Simulation summary

Pb3SnS4 (C2/m), (010) surface, d_slab = 10.4 Å by SCAN+rVV10 (remark: doubtful: it includes the strain energy of another functional's geometry) → surface energy 0.6 J/m2
CoNi (C2/m), (001) surface, d_slab = 11.3 Å by PBEsol → net magnetic moment 1.2 μB/atom